Computed values

| formula | system | theory | remark | result |
|---|---|---|---|---|
| a free-standing (111) film of 6 cation layers cut from polar orthorhombic (Pca21) HfO2 | polar axis c, 1×2 cell, with 2 × (OH⁻ added on the positive face and H⁺ added on the negative face) per 90 Å² cell | r2SCAN+rVV10 | not checked against measurements | cation layer 1 effective coordination number (layers numbered from the +P face) 6.1; cation layer 2 effective coordination number (layers numbered from the +P face) 6.8; cation layer 3 effective coordination number (layers numbered from the +P face) 6.8; cation layer 4 effective coordination number (layers numbered from the +P face) 6.8; cation layer 5 effective coordination number (layers numbered from the +P face) 6.8; cation layer 6 effective coordination number (layers numbered from the +P face) 5.9 |
| m-Hf₀.₅Zr₀.₅O₂ (111) slab in vacuum (P21/c, 8 cation layers) | alternating Hf/Zr atomic layers, clean surfaces | r2SCAN+rVV10 | not checked against measurements | effective coordination number (ECoN) of cation layer 1, counted from the surface (average of the two surfaces) 5.55; effective coordination number (ECoN) of cation layer 2, counted from the surface (average of the two surfaces) 6.7; effective coordination number (ECoN) of cation layer 3, counted from the surface (average of the two surfaces) 6.7; effective coordination number (ECoN) of cation layer 4, counted from the surface (average of the two surfaces) 6.7 |